- SiC (silicon carbide) (No. 186), O interstitial at the Si-core 30° basal Shockley partial dislocation, 4H polytype, Burgers vector 1/3⟨1-100⟩, line along ⟨11-20⟩, glide plane (0001), core structure: glide set, with its core atoms paired along the line, one defect per 12.3 Å of line: r²SCAN (remark: not checked against measurements) charge transition level ε(0/-2) in the bulk, relative to the VBM 2.03 eV